First-principles data

We ran rev-vdW-DF2 on NH$_{2}$ adsorbed on Al/Ni-terminated NiAl(110) (periodic surface cell of 0.94 square nanometres) (remark: not checked against measurements) and found that its average formation energy per adsorbate with respect to NH$_{3}$ and H$_{2}$ gases, 1.1 adsorbates/nm² is -0.45 eV, its average formation energy per adsorbate with respect to NH$_{3}$ and H$_{2}$ gases, 4.3 adsorbates/nm² is -0.41 eV, its average formation energy per adsorbate with respect to NH$_{3}$ and H$_{2}$ gases, 6.4 adsorbates/nm² is -0.39 eV and its average formation energy per adsorbate with respect to NH$_{3}$ and H$_{2}$ gases, 8.5 adsorbates/nm² is -0.38 eV.
When an adlayer of Cp on Si-terminated HfSi(210) (axes b < c < a) (periodic surface cell of 2.14 square nanometres) is calculated with optB88-vdW//rev-vdW-DF2 (remark: not checked against measurements; a forced packing, past saturation), the average formation energy per adsorbate with respect to CH$_{4}$ and H$_{2}$ gases, 4.7 adsorbates/nm² is 5.47 eV.
When a layer of surface-bound NH$_{2}$ on (131)-oriented C54-TiSi$_{2}$ with silicon–titanium termination (unit cell with a < b < c) (periodic surface cell of 1.11 square nanometres) is calculated with rev-vdW-DF2 (remark: not checked against measurements), the average formation energy per adsorbate with respect to NH$_{3}$ and H$_{2}$ gases, 0.9 adsorbates/nm² is -1.11 eV, the average formation energy per adsorbate with respect to NH$_{3}$ and H$_{2}$ gases, 3.6 adsorbates/nm² is -0.99 eV, the average formation energy per adsorbate with respect to NH$_{3}$ and H$_{2}$ gases, 5.4 adsorbates/nm² is -0.91 eV, the average formation energy per adsorbate with respect to NH$_{3}$ and H$_{2}$ gases, 7.2 adsorbates/nm² is -0.79 eV, the average formation energy per adsorbate with respect to NH$_{3}$ and H$_{2}$ gases, 9.0 adsorbates/nm² is -0.72 eV and the average formation energy per adsorbate with respect to NH$_{3}$ and H$_{2}$ gases, 10.9 adsorbates/nm² is -0.59 eV.
When the rhodium (211) surface with adsorbed SiH (periodic surface cell of 1.07 square nanometres) is calculated with optB88-vdW//rev-vdW-DF2 (remark: lies above a mixture of thinner and denser layers in rev-vdW-DF2), the average formation energy per adsorbate with respect to SiH$_{4}$ and H$_{2}$ gases, 13.1 adsorbates/nm² is -1.43 eV.
We ran r2SCAN+rVV10//rev-vdW-DF2 on Al(CH$_{3}$) adsorbed on Al/Ir-terminated IrAl(110) (periodic surface cell of 1.02 square nanometres) (remark: not checked against measurements) and found that its adsorbate formation energy averaged over the layer, 8.8 nm⁻², with chemical potentials set by Al(s), CH$_{4}$(g) and H$_{2}$(g) is -0.79 eV and its adsorbate formation energy averaged over the layer, 9.8 nm⁻², with chemical potentials set by Al(s), CH$_{4}$(g) and H$_{2}$(g) is -0.51 eV.
We ran rev-vdW-DF2 on the platinum (111) surface with adsorbed NH$_{2}$ (periodic surface cell of 1.29 square nanometres) (remark: the surface itself rearranges; at best metastable in rev-vdW-DF2) and found that its average formation energy per adsorbate with respect to NH$_{3}$ and H$_{2}$ gases, 14.0 adsorbates/nm² is 0.69 eV.
We ran r2SCAN+rVV10//rev-vdW-DF2 on adsorbed I atoms on the Si-terminated PtSi(011) facet (b < a < c setting) (periodic surface cell of 1.58 square nanometres) (remark: not checked against measurements; at best metastable in rev-vdW-DF2; lies above a mixture of thinner and denser layers in rev-vdW-DF2) and found that its integral formation energy per adsorbate at 8.2 nm⁻², referred to gaseous I2 is -1.15 eV.
When CH$_{3}$C adsorbed on Co/Si-terminated CoSi$_{2}$(110) (periodic surface cell of 1.21 square nanometres) is calculated with r2SCAN+rVV10//rev-vdW-DF2 (remark: not checked against measurements; the surface itself rearranges; may be too high, as it was run without spin), the average formation energy per adsorbate with respect to CH$_{4}$ and H$_{2}$ gases, 8.2 adsorbates/nm² is 2.10 eV and the average formation energy per adsorbate with respect to CH$_{4}$ and H$_{2}$ gases, 9.9 adsorbates/nm² is 2.30 eV.